{"compound": "pristine Al(111)", "system": "ordered monolayer of the sulfonic acid C12H26O3S (R-SO3H → RSO3* + ½ H2, R = dodecyl), 4.84 molecules per nm², 1 per cell", "method": "rev-vdW-DF2", "number of tail bonds in the gauche conformation [per cell]": 0, "average number of bonds formed with the substrate [per molecule]": 2, "average distance from the adsorbate's O to the surface Al atoms it is bonded to [Å]": 1.98}